Simulation summary

crystal, space group, case, theory, remark, result
F diffusion along the coincidence interface of Mo(110) with Ti-terminated TiN(111), -, "matched at 14:13 surface cells, rotated by 0.8°, TiN strained by 0.2% and -2.7%", r²SCAN, this method missed its lab check; an idealized interface, E_seg relative to the most stable bulk Mo site (negative = bound) -3.04 eV
β-Si3N4, P63/m, "Al on Si's site next to Si on N's site, charge +1, spin 1/2, on the N site with 3 Si at a mean 1.73 Å, about C1 symmetry, nucleus: Si with 3 N at 1.70 to 1.73 Å and 1 Si at 2.21 Å, 2.21 Å from the atom with the most spin", PBEsol on HSE06 geometries, this charge is never the stable one; the isotropic part lacks core polarization, ²⁹Si isotropic hyperfine coupling constant -30.2 MHz; silicon-29 dipolar hyperfine coupling constant (A∥ − A_iso)/2 -4.01 MHz
Co, Fm-3m, "free-standing 1 nm diameter [100] nanowire, 26 atoms per repeat", GGA-PBEsol, a lower magnetic state may have been missed, DOS at EF 1.13 states/(eV atom)
"p(2×1)-O/W(110) (0.5 ML, threefold hollow)", -, "C atom (in C2H5S; bonded to 3 H and C) of reacted EtSH (split into C2H5S (on W) and H (on W)), coverage 0.88 × 10¹⁴ cm⁻²", r2SCAN ΔSCF on r2SCAN+rVV10 geometries, "its lab check passed, but had no case like this; other products may be lower", C 1s core-level binding energy relative to EF (calibrated against one experimental peak) 284.87 eV
clean AlSb (110), -, "neutral N atom on Sb's site, 1.61 nm² simulation cell", r2SCAN+rVV10, -, mean N–host bond length ⟨d⟩ at a site in the outermost atomic layer 1.86 Å; ⟨d(N–host)⟩ for N in atomic layer 2 2.00 Å; mean N–host bond length d_avg at a site in the third atomic layer 2.02 Å; mean N-host bond length in the third subsurface layer 2.03 Å; average N–host bond length for N in the sixth atomic layer 2.04 Å
bare Nb(110) substrate, -, "ordered monolayer of the phosphonic acid C6H7O3P (R-PO(OH)2 → RPO3H* + ½ H2, R = phenyl)", r2SCAN+rVV10 on rev-vdW-DF2 geometries, "not checked against measurements; a small difference, which magnifies errors; at one density or more, a packing that reacted further is lower, so the layer may not last", "incremental reaction energy per added molecule (4.34 → 5.21 nm⁻², negative if exothermic) -0.4 eV"
RP-phase Sr₄Ti₃O₁₀ co-doped with 1 La at the Sr site and 1 Sc at the Ti site per 2 f.u., -, "lowest-energy arrangement found, stress-free, space group P1, axes of the ideal Ruddlesden-Popper cell with a ≤ b, single domain at 0 K, clamped strain", DFT-LDA, "the same calculation in r2SCAN+rVV10 missed its lab check; the Ruddlesden-Popper cell can't hold tilts that may lower it; the cell is polar, so this may be a frozen ferroelectric's response", lowest principal static k-value 29.7; middle eigenvalue of ε_static 81.1; largest principal component of the total (electronic + ionic) static dielectric tensor 103
tetragonal (P42/nmc) Hf0.5Zr0.5O2 with Tb on 12.5% of the cation sites and compensating vacancies on 3.12% of the O sites, -, "stress-free, one quasi-random Hf14Zr14Tb4O62 cell", HSE06 on r2SCAN+rVV10 geometries, "the same calculation in r2SCAN+rVV10 missed its lab check; the tetragonal cell is distorted, and is tetragonal only on average; nearer to cubic than to tetragonal", ΔE vs. Pca2_1 -18.7 meV per formula unit
"amorphous mixed oxide of indium, gallium and zinc in the atomic proportions 1:1:2", -, "In atom (bonded to 5 O at 2.08 to 2.23 Å), sample 8, generated by quenching, no defect introduced", HSE06 on r2SCAN geometries, "such values missed their lab check, which had only other elements; a learned potential made the glass", ¹¹⁵In nuclear quadrupole coupling constant (C_Q) -245 MHz
interstitial Si near the interface of HfO2/SiO2 on Si(001), -, "2.6 Å into the amorphous SiO2 from interface 1, the upper (001) face of Si against SiO2, bonded to 2 O at charge +2, bonded to 1 O + 2 Si at charge -2", TASK, one site in one model; includes a wider rearrangement of the stack; the defect moves or rebonds away from this site; not converged with the cell's size; the same calculation in HSE06 missed its lab check, U_eff (q = -1) -0.90 eV
Al(C₂H₅)(CH₃O)* → Al(CH₃O)* + C₂H₅* step on Al-terminated D0₂₃ ZrAl₃(110), -, -, rev-vdW-DF2, this method missed its lab check, activation energy (Ea) relative to the adsorbed reactant state 0.86 eV
amorphous In-Zn-O with In:Zn = 1:3, -, "Zn atom (bonded to 4 O at 1.99 to 2.10 Å), sample 5, generated by quenching, no defect introduced", r²SCAN, "such values missed their lab check; a learned potential made the glass; the sign means little, as η is near 1", nuclear quadrupole coupling constant C_Q of ⁶⁷Zn -15.8 MHz; quadrupolar asymmetry 0.97
HfZrO4, Pc, "Si on Hf's site next to interstitial O, polar orthorhombic phase, Hf and Zr in alternate (001) planes, charge -1, spin 1/2, about C1 symmetry, nucleus: O with 1 Si at 1.75 Å, 1 O at 1.98 Å and 2 Zr at 2.14 to 2.29 Å, part of the defect and with the most spin", PBEsol on HSE06 geometries, "this charge is never the stable one; the sign means little, as η is near 1", ¹⁷O quadrupolar coupling constant CQ -4.69 MHz
C-type lanthanum oxide, -, platinum interstitial (Ptᵢ), HSE, "a lower state may be missing; spin-orbit coupling matters here, and is left out; less sure for a partly filled d or f shell; r2SCAN misplaces the host's 4f levels; the host's gap may be too narrow; this method missed its lab check", (+4/+2) charge transition level above the VBM 1.46 eV; (+4/+2) charge transition level below the CBM 3.48 eV; (+2/0) charge transition level above the VBM 2.17 eV; (+2/0) charge transition level below the CBM 2.78 eV
α-cristobalite SiO2(101) with 4.9 single silanols per nm², -, "band of the O-H stretch of weakly hydrogen-bonded OH bonded to Si (the highest in wavenumber of 3 such; one mode per cell) at the reacting site after the step Hf-O-H* + TiCl4 → Hf-O-TiCl3* + HCl (earlier: HfCl4 binds at O-H and loses Cl as HCl, then H2O replaces the grafted group's Cl with OH, releasing HCl (three times)), 1.6 nm² cell", GGA-PBEsol, such values missed their lab check in r2SCAN+rVV10; the product may have lower forms, harmonic wavenumber 3626 1/cm
beta-silicon carbide, -, "diffusion of the P_Si-v_Si complex, path: the lowest for long-range travel, charge 0", r²SCAN, a rival form or path lies close; not checked against measurements, "migration barrier at a hydrostatic volumetric strain of -1.5% 4.673 eV; migration barrier at a hydrostatic volumetric strain of +1.5% 4.279 eV; diffusion barrier with -2% equibiaxial strain applied in the (001) plane (most favourable orientation) 4.637 eV; diffusion barrier with +2% equibiaxial strain applied in the (001) plane (most favourable orientation) 3.988 eV; migration energy at -1% strain under uniaxial stress along [110], most favorable orientation 4.631 eV; migration energy at +1% strain under uniaxial stress along [110], most favorable orientation 4.448 eV"
monoclinic hafnium oxide, -, "oxygen-site sulfur adjacent to a hafnium vacancy defect (S_O–v_Hf), charge -1, spin 1/2, on the O site with 3 Hf at a mean 2.08 Å, about C1 symmetry, nucleus: Hf with 6 O at 1.96 to 2.24 Å and 1 S at 2.77 Å, 2.77 Å from the atom with the most spin", PBEsol on HSE06 geometries, this charge is never the stable one; the isotropic part lacks core polarization, isotropic hyperfine coupling constant of ¹⁷⁷Hf 6.97 MHz; axial part (A∥ − A_iso)/2 of the ¹⁷⁷Hf hyperfine tensor 0.64 MHz
adsorbate-free Mo(110), -, "band of the antisymmetric Si-C stretch of CH3 bonded to Mo and Si (one mode per cell) at the reacting site before the step Cl* + SiMe3* → SiMe3Cl (earlier: SiMe3Cl dissociates at its bond to Cl), slab model with a cell area of 1.1 nm²", r2SCAN+rVV10, -, avg. bond length (stretching bonds) 1.917 Å; longitudinal interatomic force constant (Cartesian IFC) of the bond 10.0 eV/Å²
gaseous Te(NH2)(NHtBu), -, name: amido(tert-butylamido)tellurium, binary-encounter-Bethe (BEB) theory on Hartree-Fock orbitals with an ωB97M-V threshold, this method missed its lab check, σ_max (total electron-impact ionization) 20.0 Å²
ZnSe (F-43m) with a substitutional copper concentration of 1.4×10²¹ cm⁻³ (6.25% of the zinc sublattice), -, "periodic neutral impurities, r2SCAN lattice of the undoped host, spin-orbit coupling neglected", TASK on r2SCAN geometries, not checked against measurements; its carriers are neither clearly free nor bound, total magnetization per dopant atom 0.93 Bohr magnetons; local spin moment m_Cu 0.29 Bohr magnetons; contribution of Cu's neighbours to the magnetic moment 0.26 Bohr magnetons
gas-phase reaction Al(OH)₂F + H₂O → Al(OH)₃ + HF, -, -, collision-limit rate theory on PW6B95-D3(BJ)//ωB97X-D3(BJ), "the same calculation in ωB97M-V missed its lab check on rates; no saddle was found, and the real rate may be far lower", "log10 rate constant (upper bound, cm3 molecule-1 s-1, 100 °C, high-P limit) -16.5; log10 rate constant (upper bound, cm3 molecule-1 s-1, 200 °C, high-P limit) -15.1; log10 rate constant (upper bound, cm3 molecule-1 s-1, 300 °C, high-P limit) -14.2; log10 rate constant (upper bound, cm3 molecule-1 s-1, 400 °C, high-P limit) -13.5"
gallium arsenide (GaAs), -, "gallium-site rhodium (Rh_Ga), net spin moment: 1 μB for charge +1, 2 μB for charge 0", HSE, the spin is unsure, mass-weighted displacement ΔQ between charge states +1 and 0 2.54 amu^½ Å; maximum atomic displacement between charge states +1 and 0 0.11 Å
alpha-alumina, #167, "aluminum-site gallium adjacent to oxygen-site nitrogen (Ga_Al–N_O), C1 geometry, q = +3", PBEsol at r2SCAN's lattice, -, mean N–O distance (defect N to 2 O neighbours) 1.485 Å
hydroxylated β-Ga₂O₃(010) surface with 5.8 terminal and 5.8 bridging OH groups per nm², -, "surface O atom (bonded to 2 Ga, and to Ti of the adsorbate; 1.6 Å below the adsorbate-free surface's top heavy atom) beside the adsorbed product of the step O-H* + Ti(NMe2)4 → O-Ti(NMe2)3* + HNMe2, coverage 0.73 × 10¹⁴ cm⁻²", r2SCAN ΔSCF on r2SCAN+rVV10 geometries, "its lab check passed, but had no case like this; the product may have lower forms", "O 1s binding energy (referenced to the vacuum level of the adsorbate-free surface, calibrated to one measured line) 535.03 eV; O 1s binding energy shift relative to the substrate peak -0.71 eV; O 1s BE shift from the substrate line (initial-state part only) -0.49 eV; final-state term of ΔEB(O 1s) relative to the substrate peak -0.22 eV"
4H-SiC (P63mc) with Cd on 6.25% of the Si sites (3.0×10²¹ cm⁻³), -, "periodic array of neutral dopants, site beside 4 C (hexagonal), at the undoped r2SCAN lattice, site symmetry 3m, no spin-orbit coupling", LAK on r2SCAN geometries, "not checked against measurements; another form is close in energy, and other methods may prefer it", total magnetization per dopant atom 0.30 Bohr magnetons; local spin moment m_Cd 0.04 Bohr magnetons; contribution of Cd's neighbours to the magnetic moment 0.15 Bohr magnetons
fluorine-passivated Si(100)-2×1 surface with one fluorine atom on each dimer atom, -, "etch step (*Si)2(*SiF)SiF + NF3(g) → (*Si)(*SiF)SiF2 + *Si(NF2) (NF3 breaking the Si-Si back bond), lateral cell size: 1.18 nm²", HSE06-D3(BJ)//r2SCAN+rVV10, "its k-points omit Γ, so the gap may be too wide", "computed HOMO–LUMO gap of the thin slab before the step, including surface states 1.88 eV; highest occupied level of the slab relative to the vacuum level before reaction -7.12 eV; slab conduction band minimum (CBM) including surface states, relative to vacuum, before reaction -5.24 eV"
palladium silicide (Pd₂Si), #189, "unsupported 1.68-nm-thick nanosheet with (10-10) faces, made, atomic layers: 21, termination: Pd on Si (both faces), unrelaxed first interlayer spacing: 0.34 Å, temperature: 300 K, current direction: [1-210]", r²SCAN, not checked against measurements, ballistic Landauer conductance per unit width at μ − EF = -0.2 eV 7.53 G₀/nm; ballistic Landauer conductance per unit width at μ − EF = -0.1 eV 6.05 G₀/nm; ballistic Landauer conductance per unit width at μ − EF = +0.1 eV 6.02 G₀/nm; ballistic Landauer conductance per unit width at μ − EF = +0.2 eV 6.63 G₀/nm
first intermediate in the aqueous cleavage of the Sc-N bond of ScCl2(H2O)-NHSc(OH)2(H2O) (a cluster model of ScN) by H2O2 (keeping its O-O bond), -, "3 further explicit waters, etchant at 1 mol/L, a path on which the metal first binds the new group; at this point: with the bond whole and a new group other than water on the metal", B3LYP-D4/C-PCM, -, length of the Sc–N bond to the leaving group 2.173 Å
In₂O₃ in non-crystalline form, -, "reaction In-O + H2 → In-H + H-O of one molecule with one In-O bond, at a 2.11 Å In–O bond taken as representative, attacked In coordinated to 5 O, leaving O to 4 In at angles of 99°, 117° and 126° to the bond, FS", r2SCAN+rVV10, a learned potential made the glass; other bonds change too; reducing the cations instead may be far more favourable, partial charge of the attacked indium from Bader analysis 1.74 e; q_Bader(leaving O) -1.29 e; Bader effective charge of the attacking H atom from the molecule -0.34 e; Bader effective charge of the H atom that undergoes transfer 0.56 e
ZnO in the zinc blende structure with sodium occupying 8.33% of the cation sites and compensating vacancies at 4.17% of the oxygen sites, -, "zero stress, one Zn₄₄Na₄O₄₆ special quasirandom structure (SQS)", r2SCAN+rVV10, -, cell volume normalized per cation site 23.83 Å³
gaseous Rh(MeCp)(C2H4)2, -, name: bis(ethylene)(methylcyclopentadienyl)rhodium, G0W0@ωB97X-D3(BJ)//ωB97X-D3(BJ), not checked against measurements, "ionisation energy of occupied level 1, counted from the highest, degenerate levels grouped 7.2 eV; ionisation energy of occupied level 2, counted from the highest, degenerate levels grouped 8.0 eV; ionisation energy of occupied level 3, counted from the highest, degenerate levels grouped 8.4 eV; ionisation energy of occupied level 4, counted from the highest, degenerate levels grouped 8.6 eV; ionisation energy of occupied level 5, counted from the highest, degenerate levels grouped 8.9 eV; ionisation energy of occupied level 6, counted from the highest, degenerate levels grouped 10.0 eV"
amorphous Ga-Zn-O with Ga:Zn = 1:2, -, "O atom (bonded to 2 Ga and 1 Zn; 3.18 Å from the defect) at interstitial H (charge -1; as a hydroxyl; nearest metals Zn at 2.4 Å, Zn at 2.6 Å, Zn at 2.6 Å, Zn at 2.6 Å and Zn at 2.7 Å)", r²SCAN, "such values missed their lab check; a learned potential made the glass; metals trap two of the electrons, and in HSE06 such forms are almost never as stable as charge +1; includes a lasting rearrangement of the glass", oxygen-17 quadrupolar coupling C_Q 5.66 MHz; quadrupolar asymmetry 0.23